We ran rVV10 on trigonal AsGa5N7Sb3 (P3m1) and found that its density of states within about 0.4 eV of the Fermi level is 0.306 states/eV per atom.

When trigonal HfSe2Te2Zr (P-3m1) (ε_biax = +0.5% in the (0001) plane) is calculated with HSE06+D3(BJ), the calculated band gap is 0.3 eV.

We ran r2SCAN+SOC on LuAlC (Cmcm) and found that its density of states within about 0.2 eV of the Fermi level is 0.110 states/eV per atom.

When Mg2PbHg4Te7 (R3m) is calculated with DFT-r2SCAN, the calculated smallest direct gap is 0.270 eV.

We ran DFT-HSE06 on tetragonal LaPRhSi (P4/nmm) and found that its volume is 20 Å³ per atom.

When orthorhombic Cu3GaPd4 (Cmmm) (Cmmm site ordering, fraction of unlike pairs = 33%) is calculated with rMS-RPBEl, the density of states within about 0.4 eV of the Fermi level is 0.263 states/eV per atom.

When orthorhombic Co2PdSn2 (Pmma) is calculated with MACE-MPA-0 (machine-learned potential), the volume is 16 Å³ per atom.

We ran G0W0+BSE on La2TaNbO8 (P2) (+0.75% shear strain between [100] and [010]) (remark: doubtful) and found that its binding energy of the lowest direct exciton is 0.940 eV and its refractive index at 589 nm with excitons is 2.171.